Calculations on rhombohedral ordered K0.5Li0.5NbS3 (#146) (+2% isotropic strain within the (10-10) plane) with DFT (PBEsol) yield a calculated direct band gap of 1.235 eV.